First-principles data

Calculations on the reaction Rh(acac)(CO)2(g) + 19/4 O2(g) → Rh(s) + 3 CO2(g) + 4 CO(g) + 7/2 H2O(g) (acac: acetylacetonate) with ωB97M-V with measured sublimation enthalpies (remark: this method missed its lab check) yield a ΔH_rxn(298 K) of -18.73 eV.

With CCSD(T) with measured sublimation enthalpies, we obtain for the reaction Ru(C6H6)(tmm)(g) + 2 N2H4(g) → Ru(s) + C6H6(g) + 4 HCN(g) + 5 H2(g) (tmm: trimethylenemethane) a ΔH_rxn(298 K) of 1.37 eV.

With ωB97M(2) with measured sublimation enthalpies, we obtain for the reaction Ir(CH2CHCH2)3(g) → Ir(s) + 2 CH2CCH2(g) + 3/2 C2H2(g) + 2 H2(g) (remark: the same calculation in ωB97M-V missed its lab check) a ΔH_rxn(298 K) of 5.88 eV.

With CCSD(T) with measured sublimation enthalpies, we obtain for deposition of solid Mo from gaseous MoO2I2 and HCOOH by MoO2I2 + 3 HCOOH → Mo + 3 CO2 + 2 H2O + 2 HI, with all other species gaseous a ΔH_rxn(298 K) of -0.92 eV.

With CCSD(T) with measured sublimation enthalpies and rev-vdW-DF2's formation energy of the solid, we obtain for the reaction 5 Nb(CH3)3Cl2(g) + 3/2 Si2Cl6(g) + 17 H2(g) → Nb5Si3(s) + 15 CH4(g) + 19 HCl(g) a ΔH_rxn(298 K) of -7.74 eV.

With ωB97M-V with measured sublimation enthalpies, we obtain for the reaction Pt(CH3)2(CO)2(g) → Pt(s) + 2 CO(g) + 2 CH3(g) (remark: this method missed its lab check) a ΔH_rxn(298 K) of 2.81 eV.

Calculations on the reaction Ru(EtCp)2(g) + Al(CH3)3(g) → RuAl(s) + 17/7 cyclo[C(CHCH3)CHCHCHCH](g) + 53/14 H2(g) with ωB97M(2) with measured sublimation enthalpies and rev-vdW-DF2's formation energy of the solid (remark: the same calculation in ωB97M-V missed its lab check) yield a ΔH_rxn(298 K) of 3.56 eV.

Calculations on the reaction Ir(Me-amd)(CO)2(g) + SiH3CH3(g) → IrSi(s) + 3/2 CH3CHNCH3(g) + 1/2 CH2NH(g) + 2 CO(g) + 3/2 H2(g) (Me-amd: N,N'-dimethylacetamidinate) with CCSD(T) with measured sublimation enthalpies and rev-vdW-DF2's formation energy of the solid yield a ΔH_rxn(298 K) of 0.43 eV.

With ωB97M(2) with measured sublimation enthalpies and rev-vdW-DF2's formation energy of the solid, we obtain for the reaction 2 Ni(acac)2(g) + SiHCl3(g) + 15 H2(g) → Ni2Si(s) + 10 C2H4(g) + 3 HCl(g) + 8 H2O(g) (acac: acetylacetonate) (remark: the same calculation in ωB97M-V missed its lab check) a ΔH_rxn(298 K) of 2.41 eV.

With ωB97M-V with measured sublimation enthalpies and rev-vdW-DF2's formation energy of the solid, we obtain for the reaction WO2Cl2(g) + 5 SiH2Cl2(g) → WSi2(s) + SiCl2(g) + 2 SiO(g) + 10 HCl(g) (remark: this method missed its lab check) a ΔH_rxn(298 K) of 8.91 eV.

Calculations on the reaction Co(iPr-dad)2(g) + SiH4(g) → CoSi(s) + 2 CH3CH(CH3)NCCHNC(CH3)CH3(g) + 4 H2(g) (iPr-dad: 1,4-diisopropyl-1,4-diazabutadiene) with ωB97M(2) with measured sublimation enthalpies and rev-vdW-DF2's formation energy of the solid (remark: the same calculation in ωB97M-V missed its lab check) yield a ΔH_rxn(298 K) of 2.49 eV.

Calculations on the reaction 2 [Al(N(CH3)2)3]2(g) + TiI4(g) → TiAl2(s) + 2 Al(N(CH3)2)I2(g) + 10 CH3NCH2(g) + 5 H2(g) with ωB97M-V with measured sublimation enthalpies and rev-vdW-DF2's formation energy of the solid (remark: this method missed its lab check) yield a ΔH_rxn(298 K) of 16.10 eV.

Calculations on the reaction NbH3Cp2(g) + 2 SiH4(g) → NbSi2(s) + 5 C2H2(g) + 11/2 H2(g) with CCSD(T) with measured sublimation enthalpies and rev-vdW-DF2's formation energy of the solid yield a ΔH_rxn(298 K) of 8.07 eV.

Calculations on the reaction Sc(Me-amd)3(g) + 2 [AlCl3]2(g) + 4 H2(g) → Al3Sc(s) + Al(Me-amd)Cl2(g) + 2 CH3CHNCH3(g) + 2 HCN(g) + 10 HCl(g) (Me-amd: N,N'-dimethylacetamidinate) with ωB97M-V with measured sublimation enthalpies and rev-vdW-DF2's formation energy of the solid (remark: this method missed its lab check) yield a ΔH_rxn(298 K) of 16.87 eV.

With ωB97M-V with measured sublimation enthalpies and rev-vdW-DF2's formation energy of the solid, we obtain for the reaction Ta((CH3)3CN)(N(CH3)2)3(g) + 6 Al(CH3CH(CH2)CH3)3(g) → Al3Ta(s) + 3 Al(CH3CH(CH2)CH3)2(N(CH3)2)(g) + (CH3)3CNH2(g) + 5 CH3CH(CH3)CH3(g) + 7 CH3C(CH2)CH3(g) (remark: this method missed its lab check) a ΔH_rxn(298 K) of -0.33 eV.

With CCSD(T) with measured sublimation enthalpies and rev-vdW-DF2's formation energy of the solid, we obtain for the reaction 2 Al(CH3CH(CH2)CH3)3(g) + 1/2 [RhCl(PF3)2]2(g) → RhAl(s) + Al(CH3CH(CH2)CH3)2Cl(g) + 4 CH3C(CH2)CH3(g) + 2 PF3(g) + 2 H2(g) a ΔH_rxn(298 K) of 0.10 eV.

With ωB97M-V with measured sublimation enthalpies and rev-vdW-DF2's formation energy of the solid, we obtain for the reaction 2/3 Ru3(CO)12(g) + 9 SiH2Cl2(g) → Ru2Si3(s) + 6 SiHCl3(g) + 8 CO(g) + 6 H2(g) (remark: this method missed its lab check) a ΔH_rxn(298 K) of -0.94 eV.

Calculations on the reaction NiCl2(g) + 15/4 SiH3Cl(g) → NiSi2(s) + 1/2 SiCl4(g) + 5/4 SiHCl3(g) + 5 H2(g) with ωB97M(2) with measured sublimation enthalpies and rev-vdW-DF2's formation energy of the solid (remark: the same calculation in ωB97M-V missed its lab check) yield a ΔH_rxn(298 K) of -4.23 eV.

Calculations on the reaction Pt(PF3)4(g) + SiH3CH3(g) → PtSi(s) + 4 PF3(g) + H2(g) + CH4(g) with ωB97M(2) with measured sublimation enthalpies and rev-vdW-DF2's formation energy of the solid (remark: the same calculation in ωB97M-V missed its lab check) yield a ΔH_rxn(298 K) of 0.23 eV.

With ωB97M(2) with measured sublimation enthalpies, we obtain for the reaction WOCl4(g) → W(s) + 2 Cl2(g) + 1/2 O2(g) (remark: the same calculation in ωB97M-V missed its lab check) a ΔH_rxn(298 K) of 7.45 eV.

With CCSD(T) with measured sublimation enthalpies and rev-vdW-DF2's formation energy of the solid, we obtain for the reaction Ti(N(CH3)2)4(g) + Al(CH3)3(g) + 7/2 H2(g) → TiAl(s) + 4 HN(CH3)2(g) + 3 CH4(g) a ΔH_rxn(298 K) of -0.67 eV.

Calculations on the reaction 5 TaF5(g) + 37/8 Si2Cl6(g) + 111/8 H2(g) → Ta5Si3(s) + 25/4 SiF4(g) + 111/4 HCl(g) with CCSD(T) with measured sublimation enthalpies and rev-vdW-DF2's formation energy of the solid yield a ΔH_rxn(298 K) of 7.04 eV.

Calculations on the reaction TiCpCl3(g) + 7/6 Si3H8(g) → TiSi2(s) + CpH(g) + 3/2 SiCl2(g) + 25/6 H2(g) with ωB97M-V with measured sublimation enthalpies and rev-vdW-DF2's formation energy of the solid (remark: this method missed its lab check) yield a ΔH_rxn(298 K) of 1.36 eV.

With ωB97M-V with measured sublimation enthalpies and rev-vdW-DF2's formation energy of the solid, we obtain for the reaction 13/3 Al(CH3)3(g) + TiF4(g) → Al3Ti(s) + 4/3 AlF3(g) + 13/2 C2H6(g) (remark: this method missed its lab check) a ΔH_rxn(298 K) of -4.55 eV.